Calculated properties

| crystal | symmetry | system | method | remark | result |
|---|---|---|---|---|---|
| gas-phase dissociative ionization e⁻ + GeMe → Ge⁺ + CH3 + 2 e⁻ | - | - | B2GP-PLYP-D3(BJ)//ωB97X-D3(BJ) | not checked against measurements | thermochemical threshold energy at 0 K 10.28 eV |
| gas-phase reaction MgCpEt → MgCp + Et | - | - | ωB97M-V//PBE0-D3(BJ) | not checked against measurements | bond dissociation enthalpy at 298 K 250.7 kJ/mol; Gibbs energy of reaction at 298 K and 1 bar 204 kJ/mol; Gibbs energy of reaction at 500 K and 1 bar 170 kJ/mol; Gibbs energy of reaction at 700 K and 1 bar 136 kJ/mol |
| P segregated to the coincidence interface between Mo(001) and TiN(001) | - | substituting for Mo 1.8 Å from the interface plane, one solute atom per 0.79 nm², matched at 8:9 surface cells, rotated by 45°, TiN strained by -0.7% and -0.7% | r2SCAN meta-GGA | not checked against measurements; an idealized interface, with no sites tried inside the TiN | segregation energy from a substitutional site in bulk Mo (negative if bound) -2.61 eV |
| gas-phase dissociative ionization e⁻ + BMe2(OH) → BMe2 + OH⁺ + 2 e⁻ | - | - | ωB97M-V//ωB97X-D3(BJ) | not checked against measurements | thermochemical threshold energy at 0 K 19.40 eV |
| suspended 12-cation-layer-thick TiO2 membrane cut parallel to the (110) plane of anatase (I41/amd) | - | bare | HSE06 on r2SCAN+rVV10 geometries | not checked against measurements; these methods wrongly put other TiO2 phases below rutile | energy relative to the bulk rutile (P42/mnm) phase 233.5 meV per cation; energy of the crystal that it was cut from relative to the bulk rutile (P42/mnm) phase -91.7 meV per cation |
| amorphous Al2O3 surface with OH at an areal density of 7.2 nm⁻² | - | C atom (bonded to 3 H and C; one of 3 alike) of intact adsorbed AlEt3, coverage 0.90 per nm² | HSE06 ΔSCF on r2SCAN+rVV10 geometries | not checked against measurements; one small patch, and a learned potential made the glass; the surface is metastable, as it has a lower form | core-level C 1s binding-energy shift (relative to C bonded to 3 H and C in gaseous AlEt3) -1.34 eV |
| diamond (carbon) | - | N(i), charge 0, spin 1/2, about C2v symmetry, nucleus: C with 4 C at 1.50 to 1.55 Å, 3.54 Å from the atom with the most spin, mean of 4 alike | r2SCAN on HSE06 geometries | - | net spin on the atom (in its Voronoi cell) 0.009 electrons |
| amorphous In-Ga-Zn oxide (In:Ga:Zn = 1:2:1) | - | O atom (of a hydroxyl; neighbours In at 2.12 Å (which has 6 O), In at 2.31 Å (6 O); H at 0.967 Å; 0.97 Å from the defect) at interstitial H (charge +1; as a hydroxyl; nearest metals In at 2.7 Å, Ga at 2.9 Å, In at 2.9 Å, Ga at 3.2 Å and Ga at 3.3 Å), 1 eV broadening, energy scale calibrated to ZnO's measured peak | r2SCAN with a full core hole | not checked against measurements; a learned potential made the glass; includes a lasting rearrangement of the glass | peak cross-section of the O K-edge absorption (1st of 2 peaks) 1.22 Mb; peak cross-section of the O K-edge absorption (2nd of 2 peaks) 0.60 Mb |
| the aqueous cleavage of the Si-N bond of Si(NH2)(OH)2-NHSiH3 (a cluster model of silicon nitride) by acid hydrolysis with H3O⁺ | - | 3 further explicit waters, etchant at 1 mol/L, associative path | LC-ωPBE-D3(BJ)/SMD//B3LYP-D4 | this method missed its lab check | Gibbs energy of the reactant complex relative to the separated reactants (25 °C) -9.4 kJ/mol; Gibbs energy of the first transition state relative to the separated reactants (Si-O forms, 25 °C) 10.1 kJ/mol; Gibbs energy of the first intermediate relative to the separated reactants (adduct, 25 °C) -8.1 kJ/mol; Gibbs energy of the second intermediate relative to the separated reactants (adduct, 25 °C) 6.0 kJ/mol; Gibbs energy of the third transition state relative to the separated reactants (H transfer, 25 °C) 2.8 kJ/mol; Gibbs energy of the third intermediate relative to the separated reactants (adduct, 25 °C) -39.3 kJ/mol |
| OH-terminated m-HfO2(-111) (terminal OH: 2.3 nm⁻², bridging OH: 2.3 nm⁻²) | - | C atom (bonded to 3 C and Hf; one of 2 alike) of intact adsorbed Hf(MeCp)2Me(OMe), coverage 0.76 per nm² | PBEsol ΔSCF on r2SCAN+rVV10 geometries | its lab check passed, but had no case like this | core-level C 1s binding energy (from the vacuum level of the adsorbate-free surface, calibrated to one measured line) 289.77 eV |
| zinc sulphide | P6_3mc | slip by 1/3[-1-123] on the (11-22) plane, between atomic planes 1.22 Å apart | LDA on r2SCAN geometries | not checked against measurements | unstable stacking fault energy (also relaxed sideways) 1341 mJ/m² |
| anatase TiO2 supercell of 16 formula units with 1 Ca and 2 Ta substituting for Ti | - | lowest arrangement found, stress-free, space group P1 | r2SCAN+rVV10 | not checked against measurements | shortest lattice constant 3.804 Å; middle lattice constant 3.817 Å; longest lattice constant 9.757 Å; volume per formula unit 35.41 Å³; largest displacement from an ideal site 0.32 Å |
| Al3Sc | Pm-3m | Zr on Sc's site | r2SCAN meta-GGA | - | relaxation volume (216-site supercell) -0.3 Å³; distance from the defect atom to the nearest Al atom 2.90 Å; Bader charge of the Zr defect atom 0.84 e |
| wurtzite zinc oxide | - | Re(Zn) | HSE06 hybrid DFT | spin-orbit coupling matters here, and is left out; less sure for a partly filled d or f shell; the host's gap may be too narrow | transition level above valence band (+3/+2) 1.93 eV; transition level below conduction band (+3/+2) 0.62 eV |
| a-SiO2 slab with 4.1 surface OH per nm² | - | HfI4 adsorbed on a full inhibitor layer of trimethoxy(propyl)silane (bound by Si(nPr)(OMe)3 + H* → SiC5H13O2* + CH4O; 2.8 per nm²), less one molecule per cell,, 1.45 nm² cell | transition-state theory on optB88-vdW//r2SCAN+rVV10 | not checked against measurements; one patch of a glass that a learned potential made; the slab has a lower form; with estimated vibrations | Arrhenius activation energy of molecular desorption (250 °C) 1.46 eV; log10 of the rate constant of molecular desorption in s⁻¹ (150 °C) 0.6; log10 of the rate constant of molecular desorption in s⁻¹ (250 °C) 4.0; log10 of the rate constant of molecular desorption in s⁻¹ (350 °C) 6.2 |
| zinc blende AlN with Y on 25% of the cation sites | - | stress-free, one quasi-random Al36Y12N48 cell | DFT (PBEsol) | not checked against measurements | energy relative to the wurtzite phase 110.2 meV per formula unit |